rev-vdW-DF2 predicts that SiH3 adsorbed on Rh(111) with an Si precoverage of 9.9 nm⁻² (1.01 nm² cell) has a Bader charge on the adsorbate (net) of 0.22 e, an adsorption-induced work function change of -0.25 eV and a highest-frequency harmonic mode of the adsorbate of 2166 cm-1.

r²SCAN+rVV10 gives MeSH adsorbed on amorphous SiO2 with 4.1 F per nm² (coverage 0.69 per nm², intact) (remark: one small patch, and a learned potential made the glass; the surface is metastable, as it has a lower form) a Bader charge on the adsorbate (net, positive for electron loss) of 0.03 e and a ΔE_vac on adsorption of -0.08 eV.

r²SCAN+rVV10 predicts that Zr(NEtMe)4 adsorbed on fluorinated β-Ga2O3(010), with 2.9 terminal F and 8.7 bridging F per nm² (coverage 0.49 per nm², intact) (remark: the surface is metastable, as it has a lower form; a bond of the surface opens) has a Bader charge on the adsorbate (net, positive for electron loss) of 0.54 e and a ΔE_vac on adsorption of -1.54 eV.

r²SCAN+rVV10 predicts that SiCl4 on an initially clean (10-10) surface of GaN (coverage 1.01 per nm², intact) (remark: at best metastable, as a reacted form is lower in r2SCAN+rVV10) has a Bader charge on the adsorbate (net, positive for electron loss) of 0.01 e and a ΔE_vac on adsorption of -0.41 eV.

r²SCAN+rVV10 predicts that CoCp(CO)2 adsorbed on 4H-SiC(0001), with one OH on each top Si atom (coverage 1.02 per nm², intact) (remark: an idealized termination) has a Bader charge on the adsorbate (net, positive for electron loss) of 0.01 e and a ΔE_vac on adsorption of -0.36 eV.

rev-vdW-DF2 gives an atom of hydrogen bound to the Si-terminated (112) face of tetragonal MoSi2 already covered with 9.7 extra silicon atoms per square nanometer (1.24 nm² cell) (remark: the surface itself rearranges; the layer has a lower arrangement that the search missed) a Bader charge on the adsorbate (net) of -0.62 e, an adsorption-induced work function change of 0.03 eV and a highest-frequency harmonic mode of the adsorbate of 2037 cm-1.

rev-vdW-DF2 predicts that Ru(cod)(CO) adsorbed on Ru(0001) (cod: 1,5-cyclooctadiene) has a Bader charge on the adsorbate (net) of -0.25 e, an adsorption-induced work function change at a coverage of one adsorbate per 1.59 nm² of -0.76 eV and a highest-frequency harmonic mode of the adsorbate of 3042 cm-1.

rev-vdW-DF2 gives cyclo-C(CH2CH3)(O)CHCCHCH adsorbed on Ir(211) a Bader charge on the adsorbate (net) of -0.73 e, an adsorption-induced work function change at a coverage of one adsorbate per 1.09 nm² of -0.53 eV and a highest-frequency harmonic mode of the adsorbate of 3059 cm-1.

rev-vdW-DF2 predicts that Ti(CH3) adsorbed on Si-terminated C54-TiSi2(111) has a Bader charge on the adsorbate (net) of 0.85 e, an adsorption-induced work function change at a coverage of one adsorbate per 1.36 nm² of -0.05 eV and a highest-frequency harmonic mode of the adsorbate of 3010 cm-1.

r²SCAN+rVV10 predicts that H2S on hydroxyl-covered wurtzite ZnO(0001), bridging OH density 5.6 nm⁻² (coverage 0.92 per nm², intact) (remark: the slab has an unscreened polarization field; at best metastable, as a reacted form is lower in r2SCAN+rVV10; a bond of the surface opens) has a Bader charge on the adsorbate (net, positive for electron loss) of 0.09 e and a ΔE_vac on adsorption of 0.71 eV.

r²SCAN+rVV10 gives SiMe3(NMe2) adsorbed on Si(111), with one H on each top Si atom (coverage 0.87 per nm², intact) a Bader charge on the adsorbate (net, positive for electron loss) of 0.01 e and a ΔE_vac on adsorption of -0.21 eV.

rev-vdW-DF2 predicts that adsorbed Mo(C2H5)F3 on Mo(110) has a Bader charge on the adsorbate (net) of -1.31 e, an adsorption-induced work function change at a coverage of one adsorbate per 1.12 nm² of -0.33 eV and a highest-frequency harmonic mode of the adsorbate of 2985 cm-1.